Calculated properties

DFT-r2SCAN run on LiV₃Co₄Sb₄ (I4̄2m) finished: electron density of states mass = 0.96 m_e, effective density of conduction states at 300 K = 2.4e+19 per cm³, distance to the next conduction band = 0.28 eV, hole mass = 2.0 m_e, hole density of states mass = 7.0 m_e, effective density of valence states at 300 K = 4.7e+20 per cm³
r2SCAN+rVV10 shifted to the HSE06 gap run on PuBr₂F (P6₃/mmc) finished: refractive index at 589 nm (across c) = 1.93, refractive index at 589 nm (along c) = 1.90
DFT-r2SCAN run on Ti₃Pd₅ (P4/mmm) finished: resistivity times mean free path along worst axis = 32.2 ×10⁻¹⁶ Ω m²
DFT-r2SCAN run on Sr₃Ir₂O₉ (R3̄c) finished: bulk over shear modulus = 4.59, longitudinal sound speed = 4.03 km/s, transverse sound speed = 1.66 km/s, mean sound speed = 1.88 km/s, Debye temperature = 237 K, minimum lattice thermal conductivity = 0.74 W/(m K)
r2SCAN+rVV10 run on C₅H₁₂N₂O (P2₁/c) finished: electrons per atom (filled shells, N 2p) = 4.0, band centre from the valence band top (filled shells, N 2p) = -4.91 eV
r2SCAN+U run on AlCrF₅ (Immm) finished: electrons per atom (filled shells, Al 3p) = 0.5, band centre from the valence band top (filled shells, Al 3p) = -8.06 eV, electrons per atom (filled shells, Cr 3d) = 4.3, band centre from the valence band top (filled shells, Cr 3d) = -1.81 eV, electrons per atom (filled shells, F 2p) = 5.7, band centre from the valence band top (filled shells, F 2p) = -6.62 eV
r2SCAN + spin-orbit coupling run on C5H3N3 (P212121) finished: valence spin splitting = 0.00 meV, conduction spin splitting = 0.00 meV
DFT-r2SCAN run on HfNb₂Au₆ (R3̄m) finished: interband ε2 (0.5 eV) = 18, interband ε2 (0.75 eV) = 29, interband ε2 (1 eV) = 32, interband ε2 (1.25 eV) = 46, interband ε2 (1.5 eV) = 56, interband ε2 (2 eV) = 32
DFT-r2SCAN run on PbVSbO₆ (P312) finished: electron mass (in the ab plane) = 0.97 m_e, electron mass (along c) = 31 m_e
r2SCAN+U run on Mg2NiWO6 (P21/c) finished: elastic constant (C44) = 82.0 GPa, elastic constant (C55) = 89.1 GPa, elastic constant (C66) = 80.3 GPa, elastic constant (C15) = 0.9 GPa, elastic constant (C25) = -2.1 GPa, elastic constant (C35) = 8.5 GPa
DFT-r2SCAN run on Ti₄Zn₂O (Fd3̄m) finished: shear modulus = 72.2 GPa, Young's modulus = 187 GPa, Poisson ratio = 0.29, density = 5.84 g/cm³, hydrostatic bulk modulus = 151 GPa, universal anisotropy index = 0.42
DFT-r2SCAN run on LaLuNi2Si4 (Amm2) finished: resistivity times mean free path along worst axis = 23.8 ×10⁻¹⁶ Ω m²